Computed values

With r2SCAN, we obtain for triclinic Ga4 O9 Sr3 [P-1] a vibrational Helmholtz free energy at 50 K of 61 meV per atom, a vibrational Helmholtz free energy at 100 K of 59 meV per atom, a vibrational Helmholtz free energy at 200 K of 48 meV per atom, a vibrational Helmholtz free energy at 298 K of 28 meV per atom, a vibrational Helmholtz free energy at 600 K of -68 meV per atom and a vibrational Helmholtz free energy at 1000 K of -251 meV per atom.
Calculations on HoOCl [P4/nmm] with r2SCAN yield a vibrational Helmholtz free energy at 50 K of 47 meV per atom, a vibrational Helmholtz free energy at 100 K of 44 meV per atom, a vibrational Helmholtz free energy at 200 K of 29 meV per atom, a vibrational Helmholtz free energy at 298 K of 5 meV per atom, a vibrational Helmholtz free energy at 600 K of -109 meV per atom and a vibrational Helmholtz free energy at 1000 K of -317 meV per atom.